DFT results

formula & theory & remark & forward barrier height from the neighboring reactant-side minimum to the saddle point [eV] & E$_{TS}$ − E(local minimum just after the TS) [eV] \\
\hline
the reaction CHF2* → CF2* + H* on Rh(100) & non-spin-polarized r²SCAN+rVV10//rev-vdW-DF2 & the same calculation in rev-vdW-DF2 missed its lab check; these minima needn't be the lowest & 0.123 & 0.875 \\